Compound  Symmetry  System  Functional  Elastic strain energy [meV atom⁻¹]  Half-trace of the in-plane stress tensor (compression negative) [GPa]
K4SeSO6  P3m1  -1% biaxial strain in the (0001) plane  PET-MAD-S 1.6 (machine-learned potential)  0.772  -0.666